Ruddlesden-Popper Sr3Fe2O6 [I4/mmm], (101) surface, 11.2 Å film by r2SCAN+rVV10 (remark: not the ground state) -> surface energy σ 1.05 J/m^2
Ni₂Co₇Ir (110) surface [No. 12], 9.8 Å thick by DFT-PBEsol -> surface energy σ 2.97 J/m^2
Cu2SiTe3 [Fdd2], (010) surface, 12.5 Å film by DFT (r2SCAN) (remark: doubtful: it includes the strain energy of another functional's geometry) -> surface energy σ 0.42 J/m^2
L12 Pt3Sn [Pm-3m], (311) surface, 6.0 Å film by DFT (LDA) (remark: doubtful: it includes the strain energy of another functional's geometry) -> surface energy σ 2.09 J/m^2
InY₄Se₃ (100) surface [No. 139], 5.8 Å thick by DFT (r2SCAN) -> surface energy σ 0.64 J/m^2
Zn₂LaMg₂ (100) surface [No. 139], 8.6 Å thick by r2SCAN+SOC -> surface energy σ 0.98 J/m^2
GeSc₂Te₄ (100) surface [No. 119], 8.8 Å thick by DFT (LDA) (remark: doubtful: it includes the strain energy of another functional's geometry) -> surface energy σ 0.42 J/m^2
B2 GaRh (110) surface, 4.2 Å thick by WC (remark: doubtful: it includes the strain energy of another functional's geometry) -> surface energy σ 1.75 J/m^2